Simulation summary

Formula, Space group, Theory, Remark, Result
Rh4PtAl5, "P4/mmm, No. 123", PBEsol, -, stiffness matrix element C33 264.1 GPa; stiffness matrix element C44 109.3 GPa; isotropic Poisson ratio (VRH) 0.317; polycrystalline longitudinal sound velocity 5.956 km/s; transverse wave speed cT in a polycrystalline solid 3.083 km/s; Debye temperature ΘD from the average sound velocity 432.8 K
CsTlCu2Cl4, "I222, No. 23", vdW-DF2, doubtful: it includes the strain energy of another functional's geometry, formation energy per atom -1.3 eV/atom